When an O atom (bonded to 1 In, 2 Ga and 1 Zn; 3.19 Å from the defect) at an O vacancy holding one H (charge -1; as H on metal; the missing O was bonded to 1 Ga and 3 Zn; nearest metals Zn at 2.0 Å, Ga at 2.2 Å, Zn at 2.5 Å, Zn at 2.5 Å and Zn at 2.7 Å) in InGaZnO4 (amorphous, low density, 5.53 g/cm³) is calculated with DFT-r2SCAN (remark: not checked against measurements; a learned potential made the glass; it may ionize in a larger cell; metals trap two of the electrons, and in HSE06 such forms are almost never as stable as charge +1; without the cell's charged background, about 0.2 eV higher per unit of positive charge; with the core hole its sign may differ), the initial-state O 1s core-level shift (CLS) from the mean O binding energy in the defect-free film is 0.03 eV and the defect-induced initial-state shift in the O 1s binding energy of the same atom is -0.12 eV.